Sr4O2TeSe (Amm2) was studied in HSE, where its density equals 4.513 g/cm³, its mean distance to the nearest neighbour equals 2.629 Å, its lattice constant a equals 7.148 Å, its lattice constant b equals 4.196 Å, its lattice constant c equals 14.45 Å and its mean distance from Te to its 17 nearest neighbours equals 3.792 Å. An Ag substitutional on Hf in CoHfSi (Pnma) (1 in 8) was studied in r²SCAN, where its density of states within about 0.4 eV of the Fermi level equals 0.642 states/eV per atom. Zn4BeS5 (I-4m2) was studied in mBEEF (remark: doubtful: it includes the strain energy of another functional's geometry), where its formation energy equals -0.9 eV/atom. TiLaO3(001) surface (C2/m) (11.7 Å film) was studied in AM05, where its ionization energy equals 1.4 eV. Co2MnScC (P4/mmm) was studied in LDA, where its calculated band gap equals 0.0 eV. TiBa6O8 (Fm-3m) was studied in SevenNet-l3i5+D3(BJ) (machine-learned potential), where its formation energy equals -2.7 eV/atom. Al2PtBa(001) surface (Cmcm) (7.3 Å film) was studied in HSE (remark: doubtful: it includes the strain energy of another functional's geometry), where its surface energy equals 1.0 J/m2. Within r²SCAN, Pd3Pt4(010) surface (Immm) (3.9 Å film) is found to have a density of states within about 0.2 eV of the Fermi level of 1.717 states/eV per atom.